Computed values

With r2SCAN+rVV10, we obtain for vulcanite CuTe (Pmmn) a density of 6.99 g/cm3, an energy relative to the most stable decomposition products of -18 meV/atom, a cohesive energy Ec of 3.39 eV per atom and a N(EF) of 0.35 per eV per atom. In the lab, CuTe (Pmmn) shows a density of 7.1 g/cm³ (vulcanite, calculated from unit cell, X-ray) and a cohesive energy of 578 kJ/mol (heats of formation).

Calculations on MgHf5OsRh4 (R3m) with PBE yield a cell volume per atom of 17.6 Å³ per atom.